Simulation summary

compound & case & functional & remark & result \\
\hline
amorphous In-Ga oxide (In:Ga = 1:5) & Ga atom (bonded to 5 O at 1.81 to 2.27 Å), defect-free, quenched sample 5 & r²SCAN & such values missed their lab check; a learned potential made the glass & C_Q(⁷¹Ga) 23.7 MHz; η_Q 0.07 \\
amorphous In-Ga-Zn-O (In:Ga:Zn = 1:4:1) & Ga atom (bonded to 4 O; 3.18 Å from the defect) at an O vacancy holding one H (charge +1; as H on metal; the missing O was bonded to 1 In and 3 Ga; nearest metals Ga at 1.9 Å, Ga at 2.1 Å, Ga at 2.5 Å, In at 2.5 Å and Ga at 3.2 Å) & r²SCAN & such values missed their lab check; a learned potential made the glass & C_Q(⁷¹Ga) 15.6 MHz; η_Q 0.71 \\
amorphous In-Ga oxide (In:Ga = 1:2) & Ga atom (bonded to 4 O at 1.80 to 1.87 Å), defect-free, quenched sample 7 & HSE06 on r2SCAN geometries & such values missed their lab check; a learned potential made the glass; the sign means little, as η is near 1 & C_Q(⁷¹Ga) 12.1 MHz \\
amorphous Ga-Zn oxide (Ga:Zn = 5:1) & Ga atom (bonded to 4 O; 3.18 Å from the defect) at interstitial H (charge +1; as a hydroxyl; nearest metals Ga at 2.3 Å, Ga at 2.8 Å, Ga at 2.9 Å, Zn at 2.9 Å and Ga at 3.1 Å) & HSE06 on r2SCAN geometries & such values missed their lab check; a learned potential made the glass & C_Q(⁷¹Ga) -21.2 MHz \\
amorphous Ga2O3 (a-Ga2O3) & Ga atom (neighbours O at 1.82, 1.83, 1.98, 2.01 and 2.22 Å; nearest metal Ga at 2.82 Å; 2.66 Å from the defect) at an O vacancy (charge +2; the missing O was bonded to 3 Ga; nearest metals Ga at 2.4 Å, Ga at 2.7 Å, Ga at 2.8 Å, Ga at 3.0 Å and Ga at 3.0 Å) & r²SCAN & such values missed their lab check; a learned potential made the glass & C_Q(⁷¹Ga) -34.5 MHz; η_Q 0.64 \\
amorphous Ga-Zn-O with Ga:Zn = 1:1 & Ga atom (bonded to 4 O; 2.88 Å from the defect) at an O vacancy holding one H (charge +1; as H on metal; the missing O was bonded to 1 Ga and 2 Zn; nearest metals Zn at 2.0 Å, Ga at 2.1 Å, Zn at 2.3 Å, Ga at 2.9 Å and Ga at 3.2 Å) & HSE06 on r2SCAN geometries & such values missed their lab check; a learned potential made the glass & C_Q(⁷¹Ga) 23.2 MHz \\
amorphous In-Ga-Zn-O (In:Ga:Zn = 2:3:1) & Ga atom (bonded to 4 O; 3.65 Å from the defect) at interstitial H (charge -1; as H on metal; nearest metals Zn at 1.6 Å, Ga at 1.7 Å, Ga at 3.2 Å, Ga at 3.5 Å and Zn at 3.6 Å) & HSE06 on r2SCAN geometries & such values missed their lab check; a learned potential made the glass; usually not the lowest form at this charge & C_Q(⁷¹Ga) 24.3 MHz \\
amorphous In-Ga-Zn-O (In:Ga:Zn = 4:2:3) & Ga atom (with a share of the trapped electrons; neighbours O at 1.89, 1.93 and 1.94 Å; nearest metal Zn at 2.68 Å; 1.66 Å from the defect) at an O vacancy holding one H (charge -1; as H on metal; the missing O was bonded to 1 In, 1 Ga and 2 Zn; nearest metals Ga at 1.7 Å, Zn at 1.9 Å, Zn at 1.9 Å, In at 2.6 Å and Ga at 3.2 Å) & LAK on r2SCAN geometries & such values missed their lab check; a learned potential made the glass; metals trap two of the electrons, and in HSE06 such forms are almost never as stable as charge +1 & C_Q(⁷¹Ga) -17.8 MHz; η_Q 0.56 \\
amorphous Ga-Zn-O with Ga:Zn = 2:1 & Ga atom (bonded to 5 O; 3.64 Å from the defect) at interstitial H (charge -1; as H on metal; nearest metals Ga at 1.6 Å, Zn at 2.1 Å, Zn at 2.8 Å, Ga at 2.9 Å and Zn at 3.5 Å) & LAK on r2SCAN geometries & such values missed their lab check; a learned potential made the glass; usually not the lowest form at this charge; includes a lasting rearrangement of the glass & C_Q(⁷¹Ga) 25.0 MHz \\
amorphous In-Ga-Zn-O (In:Ga:Zn = 5:1:3) & Ga atom (bonded to 4 O; 3.53 Å from the defect) at interstitial H (charge +1; as a hydroxyl; nearest metals Zn at 2.6 Å, In at 2.6 Å, In at 2.7 Å, In at 2.7 Å and In at 2.8 Å) & LAK on r2SCAN geometries & such values missed their lab check; a learned potential made the glass & C_Q(⁷¹Ga) 7.3 MHz \\
amorphous Ga-Zn oxide (Ga:Zn = 1:2) & Ga atom (bonded to 4 O; 3.14 Å from the defect) at interstitial H (charge -1; as H on metal; nearest metals Ga at 1.6 Å, Zn at 1.7 Å, Zn at 2.8 Å, Ga at 3.1 Å and Zn at 3.4 Å) & r²SCAN & such values missed their lab check; a learned potential made the glass; usually not the lowest form at this charge; includes a lasting rearrangement of the glass & C_Q(⁷¹Ga) 19.5 MHz; η_Q 0.30 \\
amorphous In-Ga-Zn-O (In:Ga:Zn = 3:2:1) & Ga atom (bonded to 5 O at 1.86 to 1.98 Å), no defects, quench #7 & HSE06 on r2SCAN geometries & such values missed their lab check; a learned potential made the glass; the sign means little, as η is near 1 & C_Q(⁷¹Ga) 8.8 MHz \\
amorphous In-Ga-O with In:Ga = 1:1 & Ga atom (bonded to 4 O; 3.09 Å from the defect) at interstitial H (charge +1; as a hydroxyl; nearest metals In at 2.5 Å, Ga at 2.5 Å, Ga at 2.7 Å, Ga at 3.1 Å and Ga at 3.1 Å) & HSE06 on r2SCAN geometries & such values missed their lab check; a learned potential made the glass; includes a lasting rearrangement of the glass & C_Q(⁷¹Ga) 18.1 MHz \\
a-InGaZnO4 cooled at a rate of 3 × 10¹² K/s & Ga atom (bonded to 5 O; 3.73 Å from the defect) at interstitial H (charge +1; as a hydroxyl; nearest metals In at 2.6 Å, In at 2.6 Å, In at 2.6 Å, Zn at 2.7 Å and Zn at 3.0 Å) & HSE06 on r2SCAN geometries & such values missed their lab check; a learned potential made the glass & C_Q(⁷¹Ga) -6.6 MHz \\
amorphous In-Ga-Zn-O (In:Ga:Zn = 2:1:3) & Ga atom (bonded to 5 O; 3.69 Å from the defect) at interstitial H (charge -1; as H on metal; nearest metals Ga at 1.6 Å, In at 2.1 Å, In at 2.9 Å, Zn at 3.4 Å and Ga at 3.7 Å) & HSE06 on r2SCAN geometries & such values missed their lab check; a learned potential made the glass; usually not the lowest form at this charge; includes a lasting rearrangement of the glass & C_Q(⁷¹Ga) 13.1 MHz \\